trigonal AgBa₂ (101̄0) in P3̄m1, 12.3 Å film by r2SCAN+SOC (remark: doubtful) -> density of states within about 0.2 eV of the Fermi level 0.991 states/eV per atom